{"formula": "C10H16N4O4", "sg": "P21/c", "xc": "rVV10", "electron effective mass [electron masses]": 4.94}
{"formula": "Zn2SiSe4", "sg": "No. 227", "xc": "optPBE-vdW", "shear modulus (Hill average) [GPa]": 17.87, "Young's modulus (Hill average) [GPa]": 48.94, "elastic constant C11 [GPa]": 72.33, "elastic constant C12 [GPa]": 57.40, "elastic constant C44 [GPa]": 31.63, "Poisson's ratio (Hill average)": 0.369}
{"formula": "C5H8S3", "sg": "No. 15", "xc": "r²SCAN+D3(BJ)", "electron effective mass [electron masses]": 2.57}
{"formula": "IrCuN4", "sg": "No. 65", "xc": "HSE06 hybrid DFT", "density of states within about 0.2 eV of the Fermi level [states/eV per atom]": 0.417}
{"formula": "Fe7Sn7F34", "sg": "C2/m", "xc": "MACE-MPA-0 (machine-learned potential)", "remark": "not the ground state", "shear modulus (Hill average) [GPa]": 15.98, "Young's modulus (Hill average) [GPa]": 43.12, "Poisson's ratio (Hill average)": 0.349, "longitudinal speed of sound in a polycrystal [km/s]": 4.038, "transverse speed of sound in a polycrystal [km/s]": 1.944, "elastic Debye temperature [K]": 262.2}
{"formula": "MoPt2", "sg": "Immm", "case": "at 8 GPa", "xc": "HSE06 hybrid DFT", "calculated band gap [eV]": 0.0}
{"formula": "HfPd2Se6", "sg": "No. 12", "case": "-2% isotropic strain within the (010) plane", "xc": "r²SCAN+rVV10", "density of states within about 0.2 eV of the Fermi level [states/eV per atom]": 0.128, "energy relative to the unstrained cell [meV/atom]": 4.420, "mean in-plane stress, positive in tension [GPa]": -1.536}
{"formula": "Ti3S4SeTe", "sg": "No. 156", "case": "at 2 GPa", "xc": "HSE06+D3(BJ)", "density of states within about 0.2 eV of the Fermi level [states/eV per atom]": 0.214}